[r2SCAN] amorphous Al2O3 with a Tl3Ir overlayer (remark: a learned potential made the glass; this method failed a lab check: effective work function on HfO₂): effective work function (EWF) = 3.71 eV
[r2SCAN] amorphous ZrO2 with a Co3Hf overlayer (remark: a learned potential made the glass; this method failed a lab check: effective work function on HfO₂): effective work function (EWF) = 4.00 eV
[r2SCAN] Ru3Pt on amorphous Al2O3 (remark: a learned potential made the glass; this method failed a lab check: effective work function on HfO₂): effective work function (EWF) = 4.88 eV
[r2SCAN] MoRh on amorphous ZrO2 (remark: a learned potential made the glass; this method failed a lab check: effective work function on HfO₂): effective work function (EWF) = 4.25 eV